First-principles data

With r2SCAN+U+rVV10, we obtain for LiMnPO4·6H2O (R3c) a density of 2.14 g/cm³ and an energy above competing phases of 43 meV/atom.
As measured, RuSbTe (P21/c) has a density of 8.87 g/cm³ (arsenopyrite type, 298 K, X-ray density). With r²SCAN, we obtain for arsenopyrite-type RuSbTe (P21/c) a density of 8.70 g/cm³ and a cohesive energy of 4.06 eV/atom.
Calculations on TlCuHfSe3 (Cmcm) with PBE yield a density of 7.74 g/cm³, an energy above competing phases of -8 meV/atom and a cohesive energy of 4.15 eV/atom.
In the lab, Mn5O8 (C2/m) shows a density of 4.85 g/cm³ (monoclinic, 293 K). Calculations on Mn5O8 (C2/m) with r2SCAN+U yield a density of 4.86 g/cm³ and an energy above competing phases of -6 meV/atom.
Calculations on Pt2Xe3F14 (P1) with r2SCAN+D4 yield a density of 4.98 g/cm³ and an energy above competing phases of 18 meV/atom.
Calculations on AgRhSe2 (P-3m1) with r2SCAN+rVV10 yield a density of 8.03 g/cm³, a cohesive energy of 3.93 eV/atom and a states at Fermi level of 0.066 per eV per atom.
With r2SCAN+rVV10, we obtain for Sn2TaO2F5 (P-1) (non-spin-polarized) a density of 5.20 g/cm³ and a cohesive energy of 5.27 eV/atom.
Calculations on Ba3WO3(BO3)2 (R3m) with r²SCAN yield a density of 6.13 g/cm³, an energy above competing phases of 69 meV/atom and a cohesive energy of 6.33 eV/atom.
Calculations on K3CrO4 (I-42m) with PBE yield a density of 2.36 g/cm³, an energy above competing phases of 0 meV/atom, a cohesive energy of 4.23 eV/atom and a states at Fermi level of 0.78 per eV per atom.
Calculations on UIrZn (P-62m) with r²SCAN yield a density of 14.64 g/cm³, a cohesive energy of 5.22 eV/atom and a states at Fermi level of 1.13 per eV per atom.
With PBE, we obtain for CaAgAs (P-62m) a density of 5.66 g/cm³, an energy above competing phases of -64 meV/atom, a cohesive energy of 3.26 eV/atom and a states at Fermi level of 0.01 per eV per atom.
Calculations on Lu2(CN2)3 (lutetium carbodiimide) (R32) with r2SCAN+rVV10 yield a density of 4.74 g/cm³, an energy above competing phases of 54 meV/atom and a cohesive energy of 6.44 eV/atom.
Calculations on vacancy-ordered double perovskite cesium hexabromopalladate(IV) with r2SCAN+rVV10 yield a density of 4.80 g/cm³, an energy above competing phases of -57 meV/atom and a cohesive energy of 2.85 eV/atom.
In the lab, KNO3 (Pnma) shows a cohesive energy of 1804.1 kJ/mol, or 3.7396 eV per atom (enthalpy of atomisation at 298.15 K). In the lab, KNO3 (orthorhombic, Pnma) shows a density of 2.109 g/cm³ (289 K). Calculations on KNO3 (potassium nitrate) (R3m) with PBE yield a density of 2.01 g/cm³, an energy above competing phases of -251 meV/atom and a cohesive energy of 4.11 eV/atom.
Calculations on Ni2AlP2 (I4/mmm) with r²SCAN yield a density of 5.26 g/cm³, an energy above competing phases of 376 meV/atom, a cohesive energy of 4.17 eV/atom and a states at Fermi level of 0.46 per eV per atom.
Calculations on Cs2PdI6 (Fm-3m) with r2SCAN+rVV10 yield a density of 5.24 g/cm³, an energy above competing phases of -29 meV/atom and a cohesive energy of 2.58 eV/atom.